According to r2SCAN+rVV10, a surface N atom (bonded to 4 Ti, and to Si of the adsorbate; 0.5 Å above the adsorbate-free surface's top heavy atom) beside intact adsorbed Si(nPr)Cl3 on clean TiN(100) slab (surface coverage 0.86 nm⁻²) (remark: at best metastable, as a reacted form is lower; a bond of the surface opens) has a shortest N-Ti bond distance of 2.26 Å, a max. N-Ti bond distance of 2.34 Å and a bond length between surface N and adsorbate Si of 1.73 Å.